DFT results

Crystal; Symmetry; Functional; Vibrational free energy at 50 K [meV atom⁻¹]; Vibrational free energy at 100 K [meV atom⁻¹]; Vibrational free energy at 200 K [meV atom⁻¹]; Vibrational free energy at 298 K [meV atom⁻¹]; Vibrational free energy at 600 K [meV atom⁻¹]; Vibrational free energy at 1000 K [meV atom⁻¹]
SrMg14VO16; Pmmm; r2SCAN+U; 68; 67; 61; 48; -28; -185